Calculated properties

PBEsol predicts that rhombohedral ordered SnSe1.5S0.5 (space group R-3m, No. 166) has an atomic volume of 26 A^3/atom. PBE gives trigonal TiNbFe4 (space group P3m1, No. 156) a largest single-site spin moment (m_max) of 1.680 Bohr magnetons. HSE06 gives hexagonal TiGeC2 (space group P63mc, No. 186) (at 6 GPa) a calculated energy band gap of 1.9 eV. PBEsol gives cubic HgSe2 (space group Pa-3, No. 205) an atomic volume of 25 A^3/atom. PBEsol gives ScInAlN3 (space group Imm2) (-0.5% uniaxial strain along [001]) an atomic volume of 11 A^3/atom. PBEsol predicts that ZnCdSeTe (space group P3m1) (+2% biaxial strain in the (11-20) plane, other dimensions held) (remark: doubtful) has a strain-induced change in total energy of 7.200 meV atom⁻¹. PBEsol predicts that Au2GeP2 (space group Cmcm) (on the lattice of Au2PbP2) (remark: doubtful) has a DOS within ~0.2 eV of EF of 0.316 states/eV per atom. optB88-vdW predicts that cubic ordered Ba0.75Sr0.25O (space group Pm-3m, No. 221) (+4.5% uniaxial strain along [001]) has a directional harmonic mean hole mass ⟨1/mh*⟩⁻¹ of 0.917 mₑ, a strain-induced change in total energy of 14.21 meV atom⁻¹ and a uniaxial tensile stress (negative in compression) of 4.505 GPa. PBE+D3(BJ) gives TaSSe (space group P-6m2) an atomic volume of 20 A^3/atom. PBEsol predicts that cubic Laves phase Au2Pb (remark: without LO-TO splitting) has a highest Γ-point phonon frequency of 187 cm^-1. PET-OMat-S (machine-learned potential) predicts that monoclinic ordered Ta0.5Nb0.5P (space group C2, No. 5) has a Hill-averaged shear modulus GH of 111.7 GPa, a Hill-averaged Young's modulus of 282.0 GPa, a Hill-averaged Poisson ratio of 0.262, a vL (polycrystal) of 6.312 km s⁻¹, a polycrystalline transverse sound velocity of 3.585 km s⁻¹ and a Debye temperature from elastic wave velocities of 470.6 K. SevenNet-l3i5 (machine-learned potential) gives monoclinic Pt3PdGeSi3 (space group Pm, No. 6) (+1% uniaxial strain along [100]) an atomic volume of 16 A^3/atom. LDA predicts that rutile chromium(IV) oxide (space group P42/mnm, No. 136) (+0.5% uniaxial strain along [001]) has a total magnetic moment per atom of 0.7 Bohr magnetons per atom. Experimentally, unstrained CrO2 (rutile, P42/mnm) has a saturation moment per atom of 0.67 μB (0 K). PBEsol gives a 2D sheet of ordered GaSbS1.5TeSe0.5 (remark: doubtful) a CBM depth below vacuum of 4.1 eV. PBEsol predicts that tetragonal ordered Na0.5Li0.5H (space group P4/mmm, No. 123) has a unit-cell parameter a of 3.155 Å, a cell parameter along the c axis of 4.449 Å, a crystal density of 1.198 g/cc, an average nearest-neighbor distance of 2.224 Å, a min. H–1NN distance of 2.224 Å and a maximum first-shell bond length around hydrogen of 2.231 Å. PBEsol gives orthorhombic KAg2I3 (space group Cmcm, No. 63) an effective mass of electrons of 0.25 mₑ. vdW-DF predicts that rhombohedral ZnRuP2 (space group R3m, No. 160) has an atomic volume of 20 A^3/atom. PBE gives monoclinic MoMn3O8 (space group P2/m, No. 10) (+2% biaxial strain in the (001) plane) (remark: doubtful) a DOS within ~0.4 eV of EF of 0.377 states/eV per atom and a spin polarization P close to the Fermi level of 1.00 %. PBE gives monoclinic MgGa2S2Se2 (space group C2, No. 5) (+2.25% biaxial strain in the (001) plane, other dimensions held) an effective mass of electrons of 0.21 mₑ. PBE gives trigonal PbGe2C3 (space group P3m1, No. 156) a Debye temperature from elastic wave velocities of 495.6 K. PBE+D3(BJ) gives Hf3Ta2S2Se8 (space group Cm) a calculated energy band gap of 0.0 eV. LDA predicts that Pb3ZrTi2O9 (space group Pmm2) (+1.5% biaxial strain in the (100) plane) has an atomic volume of 13 A^3/atom. PBEsol predicts that rhombohedral TiBiFe2O6 (space group R3, No. 146) (remark: not the ground state) has a total magnetic moment per atom of 0.9 Bohr magnetons per atom. PBE0@PBE gives orthorhombic LaSb3O9 (space group C2221, No. 20) a calculated energy band gap of 4.1 eV.